Computed values

[r²SCAN] molybdenum mononitride (MoN) in Pnma, interstitial F diffusion, at the highest saddle for in-plane diffusion in (100), F coordinated by 2 Mo and 4 N, host N displaced off lattice sites: minimum F-Mo distance = 1.92 angstrom, minimum F-N distance = 1.99 angstrom, off-centre distance of fluorine from the closest ideal nitrogen site (vacated) = 1.16 angstrom, jump length λ of the fluorine atom = 1.90 angstrom